amorphous In-Zn-O with In:Zn = 2:1, O atom (bonded to 2 In and 2 Zn; 3.36 Å from the defect) at an O vacancy holding one H (charge +1; as H on metal; the missing O was bonded to 3 In and 1 Zn; nearest metals Zn at 1.8 Å, In at 2.1 Å, In at 2.3 Å, In at 2.6 Å and In at 3.4 Å)
functional: DFT-r2SCAN
remark: not checked against measurements; a learned potential made the glass; without the cell's charged background, about 0.2 eV higher per unit of positive charge; with the core hole its sign may differ
O 1s binding energy shift without final-state effects, relative to the O average in the defect-free film: 0.02 eV
O 1s BE shift (initial state only, same atom, defective minus pristine): -0.05 eV

ScCl adsorbed on Al/Sc-terminated Al3Sc(111)
functional: optB88-vdW//rev-vdW-DF2
remark: the same calculation in rev-vdW-DF2 missed its lab check
E$_{form}$ (ref. Sc(s), HCl(g), H$_2$(g)): -2.38 eV